1. inward diffusion of Cl at the Al/Ni-terminated NiAl(110) surface, 1.4 Cl atoms/nm², from its most stable site on the surface to that 2.15 to 4.3 Å deep: rev-vdW-DF2 (remark: not checked against measurements; the saddle leads to a state with a displaced host atom) rate prefactor (300 °C) 1e+12 s⁻¹